DFT results

At the r²SCAN level, B trapped at a vacancy of Al in V2AlC [P63/mmc] (B next to 6 V and 6 Al) shows a shortest boron-vanadium distance of 2.64 Å, a shortest boron-aluminum distance of 2.86 Å and a B offset from the closest perfect-lattice Al position (a vacancy) of 0.00 Å.